Simulation summary

When a S-for-P substitution in P₂SbSe₃Y₆ [P1̄, #2] (1 in 6) is calculated with PBEsol, the substitution energy is -0.61 eV. We ran HSE06 on a Na-for-Zn substitution in kesterite Cu₂GeS₄Zn (1 in 4) (remark: doubtful: it includes the strain energy of another functional's geometry) and found that its substitution energy is 1.08 eV.